Calculated properties

r2SCAN meta-GGA run on chalcopyrite AgGaSe2 finished: mass per unit volume = 5.60 g/cm^3, energy above the convex hull of competing phases = -39 meV atom⁻¹, cohesive energy = 3.23 eV per atom [observed: density = 5.84 g/cm³ (chalcopyrite, X-ray), cohesive energy = 3.651 eV per atom (mass spectrometry)]
r2SCAN meta-GGA run on B2 CoAl finished: mass per unit volume = 6.27 g/cm^3, cohesive energy = 4.70 eV per atom, density of states at the Fermi level = 0.182 per eV per atom [observed: density = 6.04 g/cm³]
r2SCAN+rVV10 run on rhombohedral Al4Cr3Te10 (R3m) finished: mass per unit volume = 5.18 g/cm^3, energy above the convex hull of competing phases = 43 meV atom⁻¹, cohesive energy = 3.47 eV per atom, density of states at the Fermi level = 0.21 per eV per atom
r2SCAN meta-GGA run on LiBrF4 (I-4) finished: mass per unit volume = 2.99 g/cm^3, energy above the convex hull of competing phases = 30 meV atom⁻¹, cohesive energy = 2.71 eV per atom